DFT results

r2SCAN+SOC predicts that double perovskite Cs2AgInBr6 (Fm-3m) has a valence-band spin-splitting energy of 0.00 meV, an α (VB spin splitting) of 0.00 eV Å, a conduction-electron spin splitting of 0.00 meV and a spin-splitting parameter α of the conduction band of 0.00 eV Å.
r2SCAN+SOC predicts that ZnAu2O4 (I41/amd) has a valence-band spin-splitting energy of 0.00 meV, an α (VB spin splitting) of 0.00 eV Å, a conduction-electron spin splitting of 0.00 meV and a spin-splitting parameter α of the conduction band of 0.00 eV Å.